With RPBE//rev-vdW-DF2, we obtain for CH2CH(a) → CH2C(a) + H(a) on HfN(100)-Hf/N (remark: not checked against measurements) an energy of reaction with all species adsorbed separately of 0.66 eV.
Calculations on a Si atom (bonded to 2 H and 2 Cl) of intact adsorbed SiH2Cl2 on partially F-terminated AlN(0001) (three F to every four top Al atoms) (coverage 1.00 per nm²) with PBEsol ΔSCF on r2SCAN+rVV10 geometries (remark: its lab check passed, but had no case like this; the slab has an unscreened polarization field; the slab's own field lowers the top's lines by roughly 0.55 eV against the substrate's; at best metastable, as a reacted form is lower; a bond of the surface opens) yield a binding energy Eb of the silicon 2p3/2 level with respect to the vacuum level of the surface without adsorbates (calibrated to one measured line) of 108.77 eV.
With r2SCAN+rVV10, we obtain for polar orthorhombic (Pca21) HfO2 with Y on 6.25% of the cation sites and compensating vacancies on 1.56% of the O sites ((001) film at -3% biaxial strain, one quasi-random Hf30Y2O63 cell, uniform polarization reversal with oxygen crossing the cation planes, through Pbcm) (remark: not checked against measurements) an energy barrier for polarization reversal of 126.8 meV per formula unit, a relative energy of the reversed state (initial state = 0, dopants not redistributed) of 2.4 meV per formula unit and a Psp (half the switching charge along c) of 66.4 μC/cm2.
Calculations on Ni3Si in No. 221 (L12 structure, in tension along [111], other stresses relaxed) with RPBE yield a true stress σ at a tensile strain of 1% of 2.95 GPa, a true stress σ at a tensile strain of 2.5% of 7.04 GPa, a true stress σ at a tensile strain of 5% of 13.0 GPa and a true stress σ at a tensile strain of 7.5% of 17.8 GPa.
With DFT-r2SCAN, we obtain for an In atom (bonded to 6 O; 3.55 Å from the defect) at an O vacancy (charge +2; the missing O was bonded to 2 In and 1 Ga; nearest metals Ga at 2.2 Å, In at 2.5 Å, Ga at 2.5 Å, In at 2.9 Å and In at 3.5 Å) in amorphous In-Ga oxide (In:Ga = 1:2) (remark: such values missed their lab check, which had only other elements; a learned potential made the glass) a C_Q (e²qQ/h) of ¹¹⁵In of 172 MHz and a quadrupolar asymmetry parameter ηQ of 0.56.
With r2SCAN on r2SCAN+rVV10 geometries, we obtain for the reaction Si-O + H2S → Si-SH + H-O of one molecule with one Si-O bond in methyl-terminated OSG (SiCOH) with Me/Si = 1.0 (Si22C22O33H66 cell) (at one 1.62 Å bond picked as typical, with the attacked Si bonded to 3 O and 1 C, and the leaving O to 2 Si at an angle of 148° to the bond) (remark: the same calculation in r2SCAN+rVV10 missed its lab check on reaction energies; the glass is a bond-switching model) a ΔE_rxn (vs. free molecule + empty glass, negative = favourable) of 1.12 eV.
Calculations on randomly placed Zr atoms on Al sites in RuAl in No. 221 (6.1 per 100 lattice sites, or 12% of the Al sites) with r2SCAN on PBEsol geometries yield a DOS at EF of 0.78 states/(eV atom).
With DFT-HSE06, we obtain for an N atom (bonded to 1 Si at 1.89 Å, 1 Al at 1.96 Å and 2 Ga at 1.97 Å; bonded to the added Si; 1.3 Å into the Al0.25Ga0.75N from the interface at the metal face (0001) of Al0.25Ga0.75N) at a Ga dangling bond (backed by three N) with Si in place of the Ga (charge 0; 0.5 Å into the Al0.25Ga0.75N from the interface at the metal face (0001) of Al0.25Ga0.75N) in a stack of SiO2/Al0.25Ga0.75N stack with interfaces on the polar Al0.25Ga0.75N faces (remark: one small model of the interface) a ground-state N partial charge from intrinsic atomic orbitals of -0.92 e.
Calculations on an O atom (neighbours Ga at 1.89 Å (which has 4 O), Ga at 1.93 Å (4 O), Ga at 2.07 Å (4 O); 3.15 Å from the defect) at an O vacancy (charge +2; the missing O was bonded to 2 Ga and 2 Zn; nearest metals Ga at 2.2 Å, Ga at 2.4 Å, Zn at 2.5 Å, Zn at 2.8 Å and Ga at 3.4 Å) in amorphous Ga-Zn oxide (Ga:Zn = 5:1) (1 eV broadening, energy scale calibrated to ZnO's measured peak) with r2SCAN with half a core hole (remark: not checked against measurements; a learned potential made the glass) yield a σ_peak (O K-edge absorption, 1st of 2 peaks) of 1.20 Mb and a σ_abs at O K-edge peak 2 of 2 of 1.14 Mb.
With TASK on r2SCAN+rVV10 geometries, we obtain for the Mo/o-Hf0.5Zr0.5O2/Mo stack in short circuit ((001)-oriented Pca2_1 film, (110)-oriented metal) (8 cation planes thick, ordered alloy, bcc Mo strained to fit the film, abrupt single-domain model, polarization counted from cubic fluorite, with Ta in place of the metal of the electrode's first plane at its top interface, polarized away from the top interface) (remark: not checked against measurements) a shift in the top-interface electron SBH from the unmodified interface's of -0.32 eV.
With PBEsol (partly with r2SCAN force constants) + T-matrix and Boltzmann transport, we obtain for Si on In's site in wurtzite InN in P63mc (charge +1, no free-carrier scattering, 1e20 defects/cm³, averaged over directions) (remark: the same calculation in r2SCAN missed its lab check on dopants that give free carriers; the defect's scattering is probably a little low; the host's gap nearly or wholly closes in this functional) a reduction in lattice thermal conductivity at room temperature of 48 % and a 300 K thermal resistivity rise due to defects of 8.2 m K/kW.
Calculations on cleavage on the (001) plane of NiAl3 in No. 62 (cementite-type structure, axes c < a < b) with DFT-r2SCAN (remark: this method missed its lab check; leaves out plastic flow and lattice trapping) yield a lowest mode-I Griffith critical stress intensity KG among all crack-front directions of 0.74 MPa m^0.5 and a mode I critical stress intensity factor from the Griffith criterion, maximized over crack-front directions of 0.76 MPa m^0.5.
Calculations on Mg on Al's site in Ta2AlC in P63/mmc with RPBE on r2SCAN geometries (remark: not checked against measurements) yield a solution energy of Mg relative to bulk Mg and bulk Al of 0.88 eV.
With HSE06 ΔSCF on r2SCAN geometries, we obtain for an In atom (neighbours O at 2.12, 2.13, 2.14 and 2.14 Å; H at 1.87 Å; nearest metal In at 3.13 Å; 1.87 Å from the defect) at interstitial H (charge -1; as H on metal; nearest metals In at 1.9 Å, In at 2.0 Å, Zn at 2.5 Å, Zn at 2.8 Å and In at 3.0 Å) in amorphous In-Zn-O with In:Zn = 2:1 (remark: not checked against measurements; a learned potential made the glass; usually not the lowest form at this charge; without the cell's charged background, about 0.2 eV higher per unit of positive charge) an In 3d XPS binding energy shift vs. the mean over In atoms in the defect-free film of -0.05 eV.
Calculations on F trapped at a vacancy of C in NbC in No. 225 (F next to 6 Nb and 12 C) with DFT-r2SCAN (remark: not checked against measurements) yield an interstitial F–vacancy binding energy without zero-point correction (positive = attractive) of 4.11 eV and a vacancy trapping energy of interstitial fluorine with zero-point correction (positive when trapping is favorable) of 4.12 eV.
Calculations on the etch step *W + *OH + HBr(g) → *W-Br + H2O(g) (HBr turning OH into H2O; once the site has reacted with 1 HBr) on bare monoclinic WO3(001) (1.08 nm² cell) with HSE06-D3(BJ)//r2SCAN+rVV10 (remark: not checked against measurements; a better way to the gas may need less; a higher saddle may lie on the way; no saddle was found) yield a maximum energy climb along the path through desorption, from any state to a later one of 0.96 eV.
Calculations on the aqueous cleavage of the Si-Si bond of Si(OH)3-SiH2SiH3 (a cluster model of silicon) by water (3 further explicit waters, in pure water, associative path) with PBE0-D3(BJ)/SMD//B3LYP-D4 (remark: this method missed its lab check; the change with temperature is unreliable) yield a decadic logarithm of the Eyring–Polanyi rate per bond in s⁻¹ at 80 °C in neat water of -1.2 and a decadic logarithm of the Eyring–Polanyi rate per bond in s⁻¹ at 160 °C in neat water of -0.3.
With RPBE, we obtain for a cluster of 3 Rh atoms on Mo(110) precovered with 0.5 ML of O at threefold sites in a (2×1) pattern (lowest form found, including any reaction with the surface) (remark: the same calculation in r2SCAN+rVV10 missed its lab check; may include a change of the surface itself; it reacts with the surface, and a lower structure may well be missing) a binding energy per atom relative to isolated adatoms (positive = bound) of 0.28 eV.
With LAK on r2SCAN geometries, we obtain for an In atom (bonded to 5 O at 2.07 to 2.53 Å) in amorphous In-Ga-O with In:Ga = 2:1 (defect-free, quenched sample 4) (remark: such values missed their lab check, which had only other elements; a learned potential made the glass) a C_Q (e²qQ/h) of ¹¹⁵In of 141 MHz.
With ωB97X-D3(BJ), we obtain for the ligand redistribution RuH2(O)F2(g) + AlH3(g) → RuH3(O)F(g) + AlH2F(g) a r(Al-H) for the reacting bond of reactant 2 of 1.59 Å, a Mayer bond order of the reacting Al-H bond in the second reactant of 0.95 and a net atomic charge of Al in the second reactant from Hirshfeld analysis of 0.49 e.
Calculations on the reaction In(CH3)3(g) → In(CH3)2* + CH3* (dissociative adsorption; In(CH3)2 goes to the Si rest atom and CH3 to the Si adatom) at an adatom and the nearest rest atom (bare Si and bare Si) on clean Si(111)-(2×2) with adatoms (1.54 nm² cell) with RPBE//r2SCAN+rVV10 (remark: r2SCAN+rVV10 missed its lab check on barriers) yield a surface reaction barrier from the adsorbed reactant, E_act of 0.04 eV, an apparent activation energy (TS relative to the separated reactants) of -0.16 eV and a barrier for the reverse reaction of 1.72 eV.
With DD-RSH-CAM, we obtain for an As atom occupying a Zn lattice site in sphalerite (ZnS) a ZPL (h⁺ capture at q = 0) of 2.43 eV, a relaxation energy for hole capture in charge state 0 of 0.91 eV, an average phonon energy ⟨ħω⟩ for hole trapping at a defect of charge 0 of 21 meV, a S (Huang–Rhys, lower bound) for h⁺ capture at q = 0 of 44.2, a classical barrier height Eb for nonradiative h⁺ capture at q = 0 of 0.63 eV and a vertical emission energy for radiative hole capture by the 0 state of 1.52 eV.
With DFT-HSE06, we obtain for Mg on Al's site next to interstitial Cu in α-Al2O3 in R-3c (charge -1, spin 1/2, about C3 symmetry, nucleus: O with 3 Al at 1.79 to 1.85 Å and 1 Mg at 2.20 Å, 1.79 Å from the atom with the most spin, mean of 3 alike) (remark: this charge is never the stable one) an isotropic ¹⁷O HFCC of -30.9 MHz, an axial component of the ¹⁷O hyperfine tensor, (A∥ − A_iso)/2 of -2.68 MHz, a CQ(¹⁷O) of 2.84 MHz, an electric field gradient asymmetry parameter of 0.63, a site spin magnetisation (Voronoi-cell integration) of 0.018 electrons and an atomic s spin population ρs (PAW sphere) of 0.003 electrons.
Calculations on an O atom (neighbours Ga at 1.83 Å (which has 4 O), Ga at 1.86 Å (3 O), Ga at 2.07 Å (5 O); 3.28 Å from the defect) at an O vacancy holding one H (charge 0; as H on metal; the missing O was bonded to 2 In and 1 Ga; nearest metals Ga at 2.0 Å, In at 2.0 Å, In at 2.1 Å, In at 3.7 Å and Ga at 3.7 Å) in amorphous In-Ga-O with In:Ga = 1:1 with LAK on r2SCAN geometries (remark: a learned potential made the glass; it may ionize in a larger cell; this form is never the stable one in HSE06) yield a s contribution to the local spin moment in the PAW sphere of 0.011 electrons and an atomic p spin population (PAW sphere) of 0.058 electrons.
Calculations on a Ga atom (bonded to 4 O; 3.60 Å from the defect) at interstitial H (charge +1; as a hydroxyl; nearest metals Ga at 2.4 Å, Ga at 2.5 Å, Ga at 2.7 Å, Ga at 2.7 Å and In at 3.5 Å) in amorphous In-Ga-O with In:Ga = 1:5 with LAK on r2SCAN geometries (remark: such values missed their lab check; a learned potential made the glass; includes a lasting rearrangement of the glass) yield a C_Q (e²qQ/h) of ⁷¹Ga of 21.9 MHz.
Calculations on the reaction NiCl2* → NiCl* + Cl* on Ni-terminated δ-Ni2Si(100) (axes b < a < c) precovered with 9.6 O per nm² (1.05 nm² cell) with harmonic transition-state theory on RPBE//rev-vdW-DF2 (remark: the surface itself rearranges; an adsorbed state may be short-lived; it may split as it lands; the layer has a lower arrangement that the search missed; the barrier may be too high, as the path starts above the reactants' lowest state; the layer rearranges into a higher form than its reference, and a lower one may exist; may include a further rebuilding of the surface; the saddle is mainly another motion than the bond's breaking) yield a 200 °C forward rate constant, log10(k/s⁻¹) of 4.0, a 300 °C forward rate constant, log10(k/s⁻¹) of 5.4 and a 400 °C forward rate constant, log10(k/s⁻¹) of 6.4.
With RPBE//r2SCAN+rVV10, we obtain for the etch step *InCl2 + Cl2(g) → *InCl2-Cl + Cl (on 1 P), where Cl is shared with In (Cl2 splitting its Cl-Cl bond; once the site has reacted with 2 Cl2) on clean InP(110) slab (1.47 nm² cell) (remark: not checked against measurements; the reference surface relaxed to a lower form) a reaction energy from the separated reactants to the product of -2.14 eV.
With RPBE + Boltzmann transport, we obtain for Lu2Ni2Al in No. 71 (remark: the same calculation in r2SCAN missed its lab check) an EMFP at 295 K, ∥ a (ρλ product / phonon-limited resistivity) of 7.79 nm, an electron mean free path in the b direction at 295 K, as the ρλ product over the electron-phonon resistivity of 5.69 nm, an EMFP at 295 K, ∥ c (ρλ product / phonon-limited resistivity) of 5.41 nm, an a-axis electron mean free path at 295 K (current-weighted average) of 8.31 nm, an electron mean free path along [010], weighted by contribution to the current, at 295 K of 6.38 nm and an electron mean free path along [001], weighted by contribution to the current, at 295 K of 6.04 nm.
Calculations on H interstitial near the amorphous Y2O3/amorphous SiO2 interface (5.6 Å into the amorphous Y2O3 from interface 2, bonded to 1 O + 1 Y at charge +1, bonded to 4 Y at charge -2, Fermi level at the VBM of amorphous Y2O3, against H2 molecules) with DFT-HSE06 (remark: one site in one model; its depth differs with its charge; not checked against measurements) yield a ΔHf (q = -1) of 2.88 eV and a ΔHf (q = -2) of 8.28 eV.
With DFT-r2SCAN, we obtain for an In atom (bonded to 5 O; 2.45 Å from the defect) at an O vacancy (charge +2; the missing O was bonded to 4 In; nearest metals In at 2.1 Å, In at 2.2 Å, In at 2.5 Å, In at 2.7 Å and In at 3.0 Å) in amorphous mixed oxide of indium, gallium and zinc in the atomic proportions 10:1:1 (remark: not checked against measurements; a learned potential made the glass; includes a lasting rearrangement of the glass; without the cell's charged background, about 0.2 eV higher per unit of positive charge; with the core hole its sign may differ) an initial-state contribution to the In 1s binding energy shift from the average over In atoms in the defect-free film of 0.05 eV and an initial-state In 1s core-level shift (CLS) from the same atom's binding energy in the pristine structure of 0.07 eV.
Calculations on a C atom occupying an Al lattice site in alpha-AlF3 in No. 167 with r2SCAN with HSE06 band edges (remark: a charge may not be stable; this method missed its lab check) yield a lowest thermodynamically stable charge state of -4 e.
With rev-vdW-DF2, we obtain for Zr(CH3)Cl3* on Al-terminated D0₂₃ (tI16) ZrAl3(110) a Bader charge on the adsorbate (net) of -1.52 e, a change in work function due to adsorption of one adsorbate per 1.47 nm² of 0.01 eV and a harmonic ν_max of the adsorbate of 3004 cm-1.